Computed values

## clean TiN(100) vs. a-SiO₂ with 4.1 OH/nm², initial uptake of MoCl5 after the inhibitor 3-hexyne (100 Pa; a layer with a one-molecule gap in each cell wherever it stays), precursor partial pressure 10 Pa
transition-state theory on optB88-vdW//r²SCAN+rVV10 (no better than guessing on published processes) results
remark: r2SCAN+rVV10 missed its lab check on sticking probabilities; first steps on ideal surfaces, not a film's selectivity; one patch of a glass that a learned potential made; the slab has a lower form; this approach missed its lab check on selectivity; uptake on SiO2 may be too low; uptake on TiN(100) is rough
orders of magnitude in uptake-rate ratio, TiN(100) over SiO₂, at 250 °C: 0.0
orders of magnitude in uptake-rate ratio, TiN(100) over SiO₂, at 400 °C: 0.4
orders of magnitude in uptake-rate ratio, TiN(100) over SiO₂, at 550 °C: 1.0